| crystal | space group | system | functional | remark | result |
|---|---|---|---|---|---|
| La₃Co₂Sn₇ | #10 | point defect Pt_Co, 1 in every 4 substituted | PBEsol | - | energy of substitution -1.0 eV |
| NiAl₂(100) slab | #139 | 6.0 Å thick film | PET-MAD-S 1.6 (machine-learned potential) | - | specific surface energy 1.7 J/m2 |
| Ba2CaNbO6 | C2/m | (010) surface, 8.9 Å film | r2SCAN | - | density of states within about 0.2 eV of the Fermi energy 0.976 states/eV per atom |
| NaCl-type tin monoselenide | - | point defect Ir_Sn, 1 in every 16 substituted | r2SCAN | doubtful: the moment doesn't fit the electron count, so bands are partly filled on this k-mesh | total spin moment per cell 1.442 Bohr magnetons; maximum local spin moment 0.486 Bohr magnetons |
| half-Heusler YbPdBi | - | - | r2SCAN | doubtful | density of states within about 0.2 eV of the Fermi energy 5.866 states/eV per atom; mean carrier speed at the Fermi energy 0.564 10⁵ m/s |
| ScSb₃Se₄Te₂ | #6 | - | LDA | - | electron effective mass m* 0.26 m_e |
| Ni3Au2CuSn6 | P-31m | neutral Au interstitial, 36-atom cell, from the pure elements | r2SCAN | - | defect formation enthalpy ΔH_f 0.1 eV |
| YRhSb(110) slab | #216 | 11.4 Å thick film | AM05 | doubtful: it includes the strain energy of another functional's geometry | specific surface energy 1.2 J/m2 |
| Fe3Pd2 | P4/mmm | Pt substituting for Pd (site 2 of 2), 25% Pt | rMS-RPBEl | - | density of states within about 0.4 eV of the Fermi energy 0.690 states/eV per atom; spin polarisation of the electronic states near the Fermi level -54.64 %; total spin moment per cell 19.21 Bohr magnetons; maximum local spin moment 3.174 Bohr magnetons |
| Ti₅Sn₃ | #193 | point defect Bi_Sn, 1 in every 12 substituted | PBEsol | - | density of states within about 0.4 eV of the Fermi energy 0.950 states/eV per atom |
| Ba₃SiCl₂ | #71 | point defect S_Cl, 1 in every 10 substituted | BEEF-vdW | doubtful: it includes the strain energy of another functional's geometry | energy of substitution 0.1 eV |
| CsRbMg2P2 | P4mm | - | HSE12 | - | calculated energy gap 2.5 eV |
| Y₃PS₂(112̄0) slab | #164 | 5.8 Å thick film | r2SCAN | - | work function Φ 2.7 eV |
| ScBN₂ | #156 | - | PBEsol | - | direction-averaged optical dielectric constant 7.803; mean long-wavelength refractive index 2.793 |
| cobalt distannide | #140 | point defect Au_Co, 1 in every 8 substituted | r2SCAN | - | cell parameter a 6.377 angstrom; unit cell dimension c 5.495 angstrom; mean distance between the dopant and its 10 nearest neighbours 2.843 angstrom; per-atom volume change ΔV/V_0 3.377 % |
| Ca₃YAl₈ | #156 | point defect Si_Al (site 3 of 4), 1 in every 24 substituted | r2SCAN+SOC | - | energy of substitution 0.0 eV |
| Mn₅Co | #189 | - | vdW-DF3-opt2 | - | density of states within about 0.2 eV of the Fermi energy 1.229 states/eV per atom |
| KBr2 | C2/m | (010) surface, 7.4 Å film | HSEsol | - | calculated E_g^dir 3.184 eV |
| Al₂SnI₆ | #146 | - | r2SCAN+D3(BJ) | - | formation energy -0.8 eV/atom |
| ordered Hf₀.₅Ti₂.₅CN₂ | #25 | point defect Zr_Ti (site 5 of 5), 1 in every 20 substituted | MACE-MPA-0 (machine-learned potential) | - | energy of substitution 0.3 eV |
| Ba₂SiO₂S₂ | #11 | - | LDA | - | hole effective mass (harmonic mean over directions) 1.227 m_e |
| Cs₂TiClBr₅(100) slab | #107 | 14.9 Å thick film | HSE06 | - | calculated energy gap 2.8 eV |
| IrRhAl4 | C2/m | - | optB88-vdW | - | density of states within about 0.2 eV of the Fermi energy 0.210 states/eV per atom |
| ZrTi₂N₄ | #63 | point defect Sb_Ti, 1 in every 12 substituted | optB88-vdW | - | density of states within about 0.4 eV of the Fermi energy 0.077 states/eV per atom |